Relaxed structures from a DFT study of these cases:
- MoF6 adsorbed on β-Si3N4(0001) with 6.0 Si-H and 6.0 NH per nm²
- the reaction Si-H* + MoF6 → Si-F* + MoHF5 on β-Si3N4(0001) with 6.0 Si-H and 6.0 NH per nm²
- the reaction MoF6 → MoF5* + F* (opening one of the surface's Si-N bonds) on β-Si3N4(0001) with 6.0 Si-H and 6.0 NH per nm²

They can include metastable forms and reference structures, such as a clean host or a free molecule. Learned potentials proposed many of the starting structures, and made any amorphous part.

A slab (F6H36MoN60Si45), relaxed in r2SCAN+rVV10 with the first 60 atoms held:
148
Lattice="13.1581 0 0 -6.5791 11.3953 0 0 0 27.5" pbc="T T F"
H 10.907 0.976 6
H 6.859 1.361 6
H 1.971 1.461 6
H 4.328 4.775 6
H 0.28 5.159 6
H 8.55 5.26 6
H -2.251 8.573 6
H 6.859 8.958 6
H 1.971 9.058 6
H 4.546 1.866 6.36
H -0.657 2.727 6.36
H 9.268 3.005 6.359
H -2.033 5.664 6.36
H 5.922 6.525 6.36
H 2.69 6.803 6.359
H 4.546 9.463 6.36
H -0.657 10.323 6.36
H -3.89 10.602 6.359
N 8.772 0 7.197
Si 10.487 0.212 7.197
Si 7.731 1.378 7.197
Si 1.52 2.207 7.197
N -0.203 2.392 7.197
N 4.609 2.426 7.197
N 8.752 2.779 7.197
N 2.193 3.798 7.197
Si 3.908 4.011 7.197
Si 1.152 5.177 7.197
Si 8.099 6.006 7.197
N -1.97 6.225 7.197
N 6.376 6.19 7.197
N 2.173 6.577 7.197
N -4.386 7.597 7.197
Si -2.672 7.809 7.197
Si 7.731 8.975 7.197
Si 1.52 9.804 7.197
N -0.203 9.989 7.197
N 4.609 10.023 7.197
N -4.406 10.375 7.197
N 4.386 0 8.649
N 10.985 1.02 8.649
N 1.97 1.372 8.649
N 6.782 1.406 8.649
Si 5.059 1.591 8.649
Si -1.152 2.42 8.649
Si 9.251 3.586 8.649
N -2.193 3.798 8.649
N 4.406 4.818 8.649
N 0.203 5.205 8.649
N 8.549 5.171 8.649
Si -1.52 5.39 8.649
Si 5.427 6.218 8.649
Si 2.672 7.384 8.649
N 4.386 7.597 8.649
N -2.173 8.617 8.649
N 1.97 8.969 8.649
N 6.782 9.003 8.649
Si 5.059 9.188 8.649
Si -1.152 10.017 8.649
Si -3.908 11.183 8.649
N 8.771 0.003 10.104
Si 10.487 0.208 10.098
Si 7.738 1.385 10.096
Si 1.505 2.216 10.081
N -0.217 2.393 10.107
N 4.61 2.405 10.108
N 8.757 2.79 10.1
N 2.196 3.796 10.111
Si 3.915 4 10.097
Si 1.162 5.186 10.096
Si 8.092 6.007 10.092
N -1.958 6.217 10.108
N 6.367 6.195 10.099
N 2.183 6.589 10.103
N -4.386 7.598 10.107
Si -2.67 7.8 10.098
Si 7.733 8.973 10.089
Si 1.512 9.811 10.095
N -0.221 9.989 10.107
N 4.614 10.015 10.101
N -4.402 10.387 10.111
N 10.96 1.029 11.533
N 1.98 1.39 11.534
N 6.788 1.383 11.533
N 4.402 4.822 11.53
N 0.22 5.186 11.535
N 8.573 5.184 11.524
N -2.222 8.637 11.543
N 1.99 8.995 11.529
N 6.777 8.969 11.52
Si -3.897 11.213 11.543
Si 5.08 1.597 11.581
Si -1.164 2.406 11.579
Si 9.247 3.592 11.566
Si -1.495 5.381 11.568
Si 5.424 6.212 11.562
Si 2.664 7.408 11.567
Si 5.052 9.188 11.568
Si -1.15 9.997 11.579
N -2.192 3.798 11.667
N 4.386 7.593 11.662
N -2.199 11.388 11.706
Si 1.552 2.298 12.934
N 8.696 2.746 12.95
N 6.458 6.2 12.939
N 4.587 10.085 12.945
Si 10.477 0.26 13.02
Si 7.7 1.349 13.014
N -0.131 2.391 12.952
N 4.603 2.498 12.956
Si 3.92 4.068 13.011
Si 1.119 5.184 13.02
Si 8.161 5.97 13.005
N -1.943 6.278 12.96
N 2.117 6.569 12.955
Si -2.641 7.832 13.023
Si 7.645 8.8 12.993
Si 1.573 9.796 13.015
N -0.139 9.951 12.957
N -4.584 10.372 13.005
N 8.772 0.005 13.138
N 2.209 3.841 13.128
N -4.348 7.575 13.125
H -5.382 10.957 13.349
H 4.544 1.952 13.808
H 9.212 2.965 13.793
H -1.896 5.754 13.824
H 5.982 6.382 13.814
H 2.563 6.859 13.816
H 4.809 9.659 13.835
H -0.6 10.222 13.817
H -0.555 2.479 13.874
H -4 10.388 13.879
H 10.936 1.059 14.168
F 2.145 1.429 14.171
H 6.78 1.364 14.168
H 4.384 4.857 14.169
H 0.223 5.181 14.189
H 8.587 5.183 14.175
H -2.21 8.638 14.178
H 6.749 8.849 14.15
H 2.01 8.998 14.176
F -6.482 11.364 14.505
F -4.091 10.394 15.605
Mo 1.185 0.509 16.043
F 0.06 2.123 16.162
F 2.624 1.468 16.64
F 6.681 10.849 17.09

A slab (F6H36MoN60Si45), relaxed in r2SCAN+rVV10 with the first 60 atoms held:
148
Lattice="13.1581 0 0 -6.5791 11.3953 0 0 0 27.5" pbc="T T F"
H 10.907 0.976 6
H 6.859 1.361 6
H 1.971 1.461 6
H 4.328 4.775 6
H 0.28 5.159 6
H 8.55 5.26 6
H -2.251 8.573 6
H 6.859 8.958 6
H 1.971 9.058 6
H 4.546 1.866 6.36
H -0.657 2.727 6.36
H 9.268 3.005 6.359
H -2.033 5.664 6.36
H 5.922 6.525 6.36
H 2.69 6.803 6.359
H 4.546 9.463 6.36
H -0.657 10.323 6.36
H -3.89 10.602 6.359
N 8.772 0 7.197
Si 10.487 0.212 7.197
Si 7.731 1.378 7.197
Si 1.52 2.207 7.197
N -0.203 2.392 7.197
N 4.609 2.426 7.197
N 8.752 2.779 7.197
N 2.193 3.798 7.197
Si 3.908 4.011 7.197
Si 1.152 5.177 7.197
Si 8.099 6.006 7.197
N -1.97 6.225 7.197
N 6.376 6.19 7.197
N 2.173 6.577 7.197
N -4.386 7.597 7.197
Si -2.672 7.809 7.197
Si 7.731 8.975 7.197
Si 1.52 9.804 7.197
N -0.203 9.989 7.197
N 4.609 10.023 7.197
N -4.406 10.375 7.197
N 4.386 0 8.649
N 10.985 1.02 8.649
N 1.97 1.372 8.649
N 6.782 1.406 8.649
Si 5.059 1.591 8.649
Si -1.152 2.42 8.649
Si 9.251 3.586 8.649
N -2.193 3.798 8.649
N 4.406 4.818 8.649
N 0.203 5.205 8.649
N 8.549 5.171 8.649
Si -1.52 5.39 8.649
Si 5.427 6.218 8.649
Si 2.672 7.384 8.649
N 4.386 7.597 8.649
N -2.173 8.617 8.649
N 1.97 8.969 8.649
N 6.782 9.003 8.649
Si 5.059 9.188 8.649
Si -1.152 10.017 8.649
Si -3.908 11.183 8.649
N 8.772 0 10.109
Si 10.487 0.202 10.095
Si 7.738 1.385 10.096
Si 1.511 2.211 10.096
N -0.218 2.393 10.103
N 4.617 2.415 10.102
N 8.76 2.791 10.103
N 2.193 3.799 10.108
Si 3.909 4 10.097
Si 1.16 5.183 10.096
Si 8.089 6.011 10.095
N -1.963 6.212 10.104
N 6.36 6.19 10.104
N 2.182 6.589 10.104
N -4.386 7.597 10.108
Si -2.67 7.8 10.096
Si 7.739 8.983 10.096
Si 1.509 9.808 10.096
N -0.218 9.988 10.102
N 4.616 10.01 10.104
N -4.4 10.389 10.103
N 10.96 1.024 11.532
N 1.982 1.391 11.532
N 6.792 1.389 11.534
N 4.384 4.817 11.537
N 0.213 5.183 11.533
N 8.563 5.191 11.532
N -2.196 8.62 11.531
N 1.981 8.988 11.534
N 6.793 8.982 11.535
Si 5.075 1.588 11.57
Si -1.163 2.407 11.568
Si 9.244 3.603 11.57
Si -1.503 5.39 11.572
Si 5.417 6.202 11.572
Si 2.663 7.401 11.572
Si 5.078 9.186 11.571
Si -1.162 10.005 11.569
Si -3.913 11.198 11.57
N 4.386 0 11.661
N -2.194 3.8 11.676
N 4.386 7.596 11.679
N -0.148 2.365 12.949
Si 10.472 0.255 13.009
Si 7.699 1.352 13.014
Si 1.558 2.193 13.012
N 4.6 2.482 12.954
N 8.701 2.744 12.95
Si 3.897 4.042 13.015
Si 1.123 5.144 13.011
Si 8.142 5.999 13.01
N 6.435 6.16 12.953
N -1.975 6.293 12.952
N 2.118 6.54 12.952
Si -2.681 7.856 13.013
Si 7.705 8.952 13.014
Si 1.554 9.797 13.011
N -0.148 9.967 12.95
N 4.605 10.091 12.95
N -4.455 10.341 12.951
N 8.77 0.002 13.151
N 2.192 3.795 13.152
N -4.386 7.6 13.151
H 4.55 1.914 13.792
H -0.615 2.643 13.802
H 9.172 3.007 13.806
H -1.993 5.755 13.808
H 5.976 6.452 13.805
H 2.599 6.794 13.805
H 4.589 9.55 13.805
H -0.609 10.312 13.784
H -3.97 10.595 13.803
H 10.946 1.04 14.169
H 1.993 1.388 14.168
H 6.791 1.376 14.177
H 4.368 4.833 14.173
H 0.207 5.162 14.171
H 8.587 5.197 14.169
H -2.207 8.637 14.171
H 2.004 8.997 14.171
H 6.785 8.965 14.171
F 4.554 0.013 14.94
F -4.172 10.733 16.192
F 3.408 1.745 16.479
Mo 4.028 0.033 16.742
F -1.891 9.723 16.925
F 5.669 0.724 17.195
F 3.463 0.055 18.488

A slab (F6H36MoN60Si45), relaxed in r2SCAN+rVV10 with the first 60 atoms held:
148
Lattice="13.1581 0 0 -6.5791 11.3953 0 0 0 27.5" pbc="T T F"
H 10.907 0.976 6
H 6.859 1.361 6
H 1.971 1.461 6
H 4.328 4.775 6
H 0.28 5.159 6
H 8.55 5.26 6
H -2.251 8.573 6
H 6.859 8.958 6
H 1.971 9.058 6
H 4.546 1.866 6.36
H -0.657 2.727 6.36
H 9.268 3.005 6.359
H -2.033 5.664 6.36
H 5.922 6.525 6.36
H 2.69 6.803 6.359
H 4.546 9.463 6.36
H -0.657 10.323 6.36
H -3.89 10.602 6.359
N 8.772 0 7.197
Si 10.487 0.212 7.197
Si 7.731 1.378 7.197
Si 1.52 2.207 7.197
N -0.203 2.392 7.197
N 4.609 2.426 7.197
N 8.752 2.779 7.197
N 2.193 3.798 7.197
Si 3.908 4.011 7.197
Si 1.152 5.177 7.197
Si 8.099 6.006 7.197
N -1.97 6.225 7.197
N 6.376 6.19 7.197
N 2.173 6.577 7.197
N -4.386 7.597 7.197
Si -2.672 7.809 7.197
Si 7.731 8.975 7.197
Si 1.52 9.804 7.197
N -0.203 9.989 7.197
N 4.609 10.023 7.197
N -4.406 10.375 7.197
N 4.386 0 8.649
N 10.985 1.02 8.649
N 1.97 1.372 8.649
N 6.782 1.406 8.649
Si 5.059 1.591 8.649
Si -1.152 2.42 8.649
Si 9.251 3.586 8.649
N -2.193 3.798 8.649
N 4.406 4.818 8.649
N 0.203 5.205 8.649
N 8.549 5.171 8.649
Si -1.52 5.39 8.649
Si 5.427 6.218 8.649
Si 2.672 7.384 8.649
N 4.386 7.597 8.649
N -2.173 8.617 8.649
N 1.97 8.969 8.649
N 6.782 9.003 8.649
Si 5.059 9.188 8.649
Si -1.152 10.017 8.649
Si -3.908 11.183 8.649
N 8.772 0 10.108
Si 10.489 0.202 10.097
Si 7.74 1.385 10.095
Si 1.51 2.212 10.095
N -0.219 2.392 10.104
N 4.615 2.413 10.103
N 8.761 2.791 10.104
N 2.192 3.799 10.108
Si 3.908 4.001 10.096
Si 1.16 5.184 10.096
Si 8.089 6.01 10.096
N -1.963 6.211 10.105
N 6.362 6.19 10.101
N 2.18 6.589 10.102
N -4.386 7.597 10.108
Si -2.671 7.799 10.095
Si 7.738 8.982 10.096
Si 1.511 9.808 10.095
N -0.218 9.99 10.103
N 4.618 10.012 10.102
N -4.399 10.388 10.104
N 10.963 1.02 11.536
N 1.984 1.392 11.533
N 6.792 1.385 11.532
N 4.384 4.821 11.533
N 0.214 5.185 11.535
N 8.562 5.19 11.534
N -2.198 8.62 11.532
N 1.982 8.987 11.532
N 6.792 8.984 11.533
Si 5.076 1.59 11.57
Si -1.162 2.404 11.572
Si 9.243 3.602 11.572
Si -1.502 5.388 11.572
Si 5.418 6.206 11.569
Si 2.667 7.399 11.57
Si 5.075 9.185 11.57
Si -1.162 10.003 11.57
Si -3.915 11.199 11.57
N 4.386 0.001 11.676
N -2.193 3.798 11.68
N 4.386 7.597 11.66
N 6.432 6.168 12.95
N -0.145 9.963 12.95
Si 10.477 0.246 13.015
Si 7.702 1.345 13.01
Si 1.563 2.2 13.01
N -0.143 2.363 12.952
N 4.604 2.492 12.95
N 8.696 2.742 12.952
Si 3.899 4.055 13.014
Si 1.127 5.153 13.013
Si 8.133 5.998 13.011
N -1.974 6.292 12.952
N 2.126 6.542 12.952
Si -2.685 7.852 13.01
Si 7.698 8.948 13.014
Si 1.561 9.79 13.012
N 4.601 10.081 12.953
N -4.458 10.34 12.951
N 2.194 3.801 13.152
N -4.387 7.598 13.152
N 2.193 11.393 13.152
H 4.594 1.952 13.806
H -0.603 2.654 13.805
H 9.179 2.994 13.805
H -1.985 5.752 13.807
H 5.968 6.503 13.786
H 2.631 6.785 13.796
H 4.552 9.52 13.795
H -0.605 10.256 13.802
H -3.986 10.601 13.806
H 10.947 1.038 14.172
H 2.007 1.397 14.17
H 6.784 1.362 14.169
H 4.374 4.832 14.176
H 0.207 5.165 14.171
H 8.579 5.198 14.173
H -2.211 8.636 14.17
H 1.997 8.986 14.169
H 6.788 8.971 14.175
F 4.51 7.53 14.887
F 3.769 9.565 16.284
F 2.407 7.32 16.363
Mo 4.149 7.81 16.708
F 4.563 6.05 17.035
F 5.91 8.268 16.958
F 3.756 8.108 18.475

A slab (F6H36MoN60Si45), relaxed in r2SCAN+rVV10 with the first 60 atoms held:
148
Lattice="13.1581 0 0 -6.5791 11.3953 0 0 0 27.5" pbc="T T F"
H 10.907 0.976 6
H 6.859 1.361 6
H 1.971 1.461 6
H 4.328 4.775 6
H 0.28 5.159 6
H 8.55 5.26 6
H -2.251 8.573 6
H 6.859 8.958 6
H 1.971 9.058 6
H 4.546 1.866 6.36
H -0.657 2.727 6.36
H 9.268 3.005 6.359
H -2.033 5.664 6.36
H 5.922 6.525 6.36
H 2.69 6.803 6.359
H 4.546 9.463 6.36
H -0.657 10.323 6.36
H -3.89 10.602 6.359
N 8.772 0 7.197
Si 10.487 0.212 7.197
Si 7.731 1.378 7.197
Si 1.52 2.207 7.197
N -0.203 2.392 7.197
N 4.609 2.426 7.197
N 8.752 2.779 7.197
N 2.193 3.798 7.197
Si 3.908 4.011 7.197
Si 1.152 5.177 7.197
Si 8.099 6.006 7.197
N -1.97 6.225 7.197
N 6.376 6.19 7.197
N 2.173 6.577 7.197
N -4.386 7.597 7.197
Si -2.672 7.809 7.197
Si 7.731 8.975 7.197
Si 1.52 9.804 7.197
N -0.203 9.989 7.197
N 4.609 10.023 7.197
N -4.406 10.375 7.197
N 4.386 0 8.649
N 10.985 1.02 8.649
N 1.97 1.372 8.649
N 6.782 1.406 8.649
Si 5.059 1.591 8.649
Si -1.152 2.42 8.649
Si 9.251 3.586 8.649
N -2.193 3.798 8.649
N 4.406 4.818 8.649
N 0.203 5.205 8.649
N 8.549 5.171 8.649
Si -1.52 5.39 8.649
Si 5.427 6.218 8.649
Si 2.672 7.384 8.649
N 4.386 7.597 8.649
N -2.173 8.617 8.649
N 1.97 8.969 8.649
N 6.782 9.003 8.649
Si 5.059 9.188 8.649
Si -1.152 10.017 8.649
Si -3.908 11.183 8.649
N 8.772 0 10.108
Si 10.488 0.203 10.095
Si 7.739 1.385 10.095
Si 1.509 2.212 10.095
N -0.219 2.392 10.104
N 4.616 2.413 10.104
N 8.76 2.791 10.104
N 2.193 3.799 10.106
Si 3.909 4 10.095
Si 1.16 5.184 10.095
Si 8.089 6.01 10.095
N -1.964 6.212 10.104
N 6.361 6.191 10.103
N 2.181 6.59 10.104
N -4.386 7.597 10.108
Si -2.67 7.799 10.095
Si 7.739 8.982 10.095
Si 1.51 9.808 10.095
N -0.218 9.989 10.104
N 4.616 10.01 10.104
N -4.398 10.387 10.103
N 10.962 1.023 11.533
N 1.984 1.391 11.53
N 6.792 1.385 11.533
N 4.383 4.821 11.531
N 0.212 5.184 11.53
N 8.562 5.189 11.533
N -2.197 8.62 11.533
N 1.984 8.988 11.533
N 6.791 8.982 11.533
Si 5.075 1.591 11.573
Si -1.16 2.406 11.572
Si 9.244 3.601 11.57
Si -1.502 5.388 11.57
Si 5.417 6.203 11.57
Si 2.664 7.399 11.573
Si 5.076 9.186 11.57
Si -1.162 10.003 11.57
Si -3.915 11.199 11.569
N 4.386 0 11.679
N -2.193 3.798 11.678
N 4.386 7.597 11.679
Si 10.475 0.255 13.01
Si 7.7 1.348 13.01
Si 1.562 2.196 13.01
N -0.144 2.361 12.952
N 4.605 2.493 12.953
N 8.698 2.742 12.952
Si 3.896 4.054 13.011
Si 1.121 5.146 13.01
Si 8.14 5.995 13.009
N 6.435 6.163 12.951
N -1.975 6.29 12.951
N 2.117 6.54 12.953
Si -2.683 7.851 13.01
Si 7.701 8.945 13.009
Si 1.561 9.793 13.011
N -0.145 9.96 12.952
N 4.605 10.089 12.952
N -4.461 10.339 12.95
N 2.193 3.798 13.147
N 8.772 0 13.153
N -4.386 7.597 13.153
H 4.57 1.957 13.811
H -0.591 2.658 13.81
H 9.187 2.99 13.802
H -1.981 5.751 13.806
H 5.975 6.461 13.801
H 2.599 6.777 13.811
H 4.577 9.542 13.803
H -0.604 10.259 13.803
H -3.986 10.6 13.805
H 10.947 1.04 14.17
H 2.014 1.383 14.156
H 6.785 1.364 14.171
H 4.372 4.85 14.159
H 0.191 5.162 14.157
H 8.584 5.194 14.17
H -2.211 8.635 14.171
H 2.005 8.992 14.171
H 6.785 8.96 14.17
F 0.788 3.187 15.91
F 3.388 2.893 15.963
F 2.345 5.288 15.967
Mo 2.15 3.777 17.013
F 1.957 2.269 18.041
F 0.914 4.664 18.04
F 3.504 4.362 18.106

A slab (F6H36MoN60Si45), relaxed in r2SCAN+rVV10 with the first 60 atoms held:
148
Lattice="13.1581 0 0 -6.5791 11.3953 0 0 0 27.5" pbc="T T F"
H 10.907 0.976 6
H 6.859 1.361 6
H 1.971 1.461 6
H 4.328 4.775 6
H 0.28 5.159 6
H 8.55 5.26 6
H -2.251 8.573 6
H 6.859 8.958 6
H 1.971 9.058 6
H 4.546 1.866 6.36
H -0.657 2.727 6.36
H 9.268 3.005 6.359
H -2.033 5.664 6.36
H 5.922 6.525 6.36
H 2.69 6.803 6.359
H 4.546 9.463 6.36
H -0.657 10.323 6.36
H -3.89 10.602 6.359
N 8.772 0 7.197
Si 10.487 0.212 7.197
Si 7.731 1.378 7.197
Si 1.52 2.207 7.197
N -0.203 2.392 7.197
N 4.609 2.426 7.197
N 8.752 2.779 7.197
N 2.193 3.798 7.197
Si 3.908 4.011 7.197
Si 1.152 5.177 7.197
Si 8.099 6.006 7.197
N -1.97 6.225 7.197
N 6.376 6.19 7.197
N 2.173 6.577 7.197
N -4.386 7.597 7.197
Si -2.672 7.809 7.197
Si 7.731 8.975 7.197
Si 1.52 9.804 7.197
N -0.203 9.989 7.197
N 4.609 10.023 7.197
N -4.406 10.375 7.197
N 4.386 0 8.649
N 10.985 1.02 8.649
N 1.97 1.372 8.649
N 6.782 1.406 8.649
Si 5.059 1.591 8.649
Si -1.152 2.42 8.649
Si 9.251 3.586 8.649
N -2.193 3.798 8.649
N 4.406 4.818 8.649
N 0.203 5.205 8.649
N 8.549 5.171 8.649
Si -1.52 5.39 8.649
Si 5.427 6.218 8.649
Si 2.672 7.384 8.649
N 4.386 7.597 8.649
N -2.173 8.617 8.649
N 1.97 8.969 8.649
N 6.782 9.003 8.649
Si 5.059 9.188 8.649
Si -1.152 10.017 8.649
Si -3.908 11.183 8.649
N 8.772 0 10.108
Si 10.488 0.202 10.095
Si 7.739 1.385 10.095
Si 1.509 2.212 10.095
N -0.219 2.393 10.104
N 4.616 2.413 10.104
N 8.761 2.791 10.103
N 2.193 3.798 10.106
Si 3.908 4 10.095
Si 1.16 5.184 10.095
Si 8.089 6.01 10.095
N -1.964 6.212 10.103
N 6.361 6.192 10.104
N 2.181 6.59 10.104
N -4.386 7.597 10.108
Si -2.67 7.799 10.095
Si 7.739 8.982 10.095
Si 1.51 9.808 10.095
N -0.218 9.989 10.104
N 4.616 10.01 10.104
N -4.398 10.387 10.103
N 10.962 1.022 11.533
N 1.983 1.391 11.53
N 6.792 1.386 11.533
N 4.383 4.821 11.53
N 0.213 5.183 11.53
N 8.563 5.189 11.532
N -2.197 8.62 11.533
N 1.983 8.988 11.534
N 6.791 8.981 11.532
Si 5.075 1.591 11.572
Si -1.16 2.406 11.573
Si 9.244 3.601 11.57
Si -1.502 5.388 11.569
Si 5.417 6.203 11.57
Si 2.663 7.398 11.573
Si 5.075 9.186 11.57
Si -1.162 10.003 11.57
Si -3.915 11.199 11.569
N 4.386 0 11.679
N -2.193 3.798 11.678
N 4.385 7.596 11.679
N -4.46 10.337 12.95
Si 10.476 0.254 13.01
Si 7.7 1.349 13.01
Si 1.562 2.196 13.01
N -0.143 2.361 12.953
N 4.605 2.493 12.952
N 8.698 2.742 12.952
Si 3.896 4.053 13.01
Si 1.12 5.146 13.01
Si 8.14 5.995 13.009
N 6.435 6.161 12.951
N -1.975 6.29 12.95
N 2.116 6.54 12.953
Si -2.683 7.85 13.01
Si 7.7 8.944 13.009
Si 1.561 9.794 13.011
N -0.145 9.961 12.952
N 4.604 10.088 12.952
N 2.193 3.798 13.147
N 8.772 0 13.153
N -4.386 7.596 13.153
H 4.567 1.954 13.808
H -0.589 2.661 13.81
H 9.187 2.991 13.802
H -1.987 5.748 13.805
H 5.971 6.44 13.806
H 2.597 6.778 13.811
H 4.577 9.542 13.803
H -0.604 10.259 13.803
H -3.978 10.593 13.801
H 10.947 1.04 14.171
H 2.016 1.384 14.157
H 6.784 1.365 14.171
H 4.373 4.851 14.157
H 0.188 5.158 14.155
H 8.584 5.193 14.171
H -2.211 8.635 14.171
H 2.005 8.993 14.171
H 6.785 8.96 14.17
F 2.335 5.331 15.915
F 3.405 2.939 15.971
F 0.813 3.204 15.96
Mo 2.184 3.852 17.015
F 3.56 4.501 18.042
F 0.959 4.756 18.041
F 2.034 2.387 18.111

A slab (F6H36MoN60Si45), relaxed in r2SCAN+rVV10 with the first 60 atoms held:
148
Lattice="13.1581 0 0 -6.5791 11.3953 0 0 0 27.5" pbc="T T F"
H 10.907 0.976 6
H 6.859 1.361 6
H 1.971 1.461 6
H 4.328 4.775 6
H 0.28 5.159 6
H 8.55 5.26 6
H -2.251 8.573 6
H 6.859 8.958 6
H 1.971 9.058 6
H 4.546 1.866 6.36
H -0.657 2.727 6.36
H 9.268 3.005 6.359
H -2.033 5.664 6.36
H 5.922 6.525 6.36
H 2.69 6.803 6.359
H 4.546 9.463 6.36
H -0.657 10.323 6.36
H -3.89 10.602 6.359
N 8.772 0 7.197
Si 10.487 0.212 7.197
Si 7.731 1.378 7.197
Si 1.52 2.207 7.197
N -0.203 2.392 7.197
N 4.609 2.426 7.197
N 8.752 2.779 7.197
N 2.193 3.798 7.197
Si 3.908 4.011 7.197
Si 1.152 5.177 7.197
Si 8.099 6.006 7.197
N -1.97 6.225 7.197
N 6.376 6.19 7.197
N 2.173 6.577 7.197
N -4.386 7.597 7.197
Si -2.672 7.809 7.197
Si 7.731 8.975 7.197
Si 1.52 9.804 7.197
N -0.203 9.989 7.197
N 4.609 10.023 7.197
N -4.406 10.375 7.197
N 4.386 0 8.649
N 10.985 1.02 8.649
N 1.97 1.372 8.649
N 6.782 1.406 8.649
Si 5.059 1.591 8.649
Si -1.152 2.42 8.649
Si 9.251 3.586 8.649
N -2.193 3.798 8.649
N 4.406 4.818 8.649
N 0.203 5.205 8.649
N 8.549 5.171 8.649
Si -1.52 5.39 8.649
Si 5.427 6.218 8.649
Si 2.672 7.384 8.649
N 4.386 7.597 8.649
N -2.173 8.617 8.649
N 1.97 8.969 8.649
N 6.782 9.003 8.649
Si 5.059 9.188 8.649
Si -1.152 10.017 8.649
Si -3.908 11.183 8.649
N 8.772 0 10.106
Si 10.487 0.202 10.095
Si 7.739 1.384 10.095
Si 1.511 2.211 10.095
N -0.218 2.392 10.104
N 4.615 2.413 10.103
N 8.761 2.79 10.104
N 2.193 3.799 10.107
Si 3.909 4 10.095
Si 1.16 5.183 10.095
Si 8.089 6.011 10.095
N -1.963 6.212 10.104
N 6.361 6.192 10.104
N 2.18 6.59 10.104
N -4.386 7.597 10.107
Si -2.671 7.8 10.095
Si 7.739 8.982 10.095
Si 1.51 9.808 10.095
N -0.218 9.988 10.103
N 4.617 10.011 10.104
N -4.4 10.388 10.103
N 10.96 1.024 11.533
N 1.985 1.392 11.533
N 6.791 1.383 11.532
N 4.379 4.824 11.532
N 0.212 5.182 11.533
N 8.565 5.19 11.532
N -2.199 8.621 11.532
N 1.988 8.99 11.532
N 6.791 8.977 11.533
Si 5.074 1.589 11.572
Si -1.161 2.407 11.57
Si 9.244 3.601 11.57
Si -1.504 5.389 11.57
Si 5.417 6.204 11.57
Si 2.665 7.4 11.571
Si 5.077 9.186 11.571
Si -1.161 10.004 11.572
Si -3.914 11.197 11.572
N 4.386 0 11.672
N -2.193 3.799 11.678
N 4.386 7.597 11.68
N 4.608 2.493 12.949
N -0.145 9.956 12.949
N -4.463 10.341 12.949
Si 10.473 0.254 13.01
Si 7.697 1.347 13.012
Si 1.564 2.194 13.013
N -0.143 2.363 12.951
N 8.697 2.741 12.95
Si 3.899 4.049 13.011
Si 1.123 5.144 13.009
Si 8.142 5.997 13.009
N 6.436 6.158 12.951
N -1.974 6.292 12.95
N 2.116 6.541 12.951
Si -2.682 7.855 13.013
Si 7.703 8.949 13.011
Si 1.557 9.793 13.011
N 4.607 10.091 12.951
N 8.771 0 13.15
N 2.194 3.798 13.151
N -4.386 7.598 13.151
H 4.615 1.97 13.816
H -0.606 2.642 13.806
H 9.162 3.008 13.808
H -1.974 5.756 13.809
H 5.974 6.443 13.805
H 2.592 6.799 13.806
H 4.599 9.552 13.807
H -0.602 10.212 13.816
H -4.01 10.606 13.816
H 10.946 1.039 14.171
H 2.002 1.392 14.173
H 6.783 1.369 14.172
H 4.369 4.838 14.17
H 0.206 5.161 14.17
H 8.585 5.195 14.17
H -2.206 8.635 14.173
H 2.005 8.992 14.17
H 6.784 8.961 14.17
F 4.371 1.503 15.826
F -3.485 10.629 15.828
F -0.881 10.655 15.819
Mo -2.187 11.394 16.913
F 3.076 0.745 17.949
F 5.706 0.771 17.933
F -2.17 9.876 17.942
